## AuNiCa3 [C2/m]
DFT (r2SCAN) results
EFG Vzz (Ni): 1.71 ×10²¹ V/m²
asymmetry parameter of the electric field gradient at Ni: 0.61
abs(CQ) for Ni: 6.69 MHz
highest ν_NQR(Ni): 3.55 MHz

## C15H19NO4S [P21]
r²SCAN+rVV10 results
EFG Vzz (N): -10.7 ×10²¹ V/m²
asymmetry parameter of the electric field gradient at N: 0.08
abs(CQ) for N: 5.31 MHz
highest ν_NQR(N): 4.08 MHz
EFG Vzz (S): -27.5 ×10²¹ V/m²
asymmetry parameter of the electric field gradient at S: 0.56